compound & system & functional & remark & share of the named motion in the band [%] \\
\hline
amorphous Si2N2O slab bearing 1.7 NH2, 3.4 OH and 3.4 NH per square nanometer of surface & band of the bend of OH bonded to Si (mixed with the rock of NH2 bonded to Si; antisymmetric Si-N stretch of NH bonded to two Si; the 3rd highest in wavenumber of 3 such; one mode per cell), supercell cross-section 1.2 nm² & r²SCAN+rVV10 & one small patch, and a learned potential made the glass & 39 \\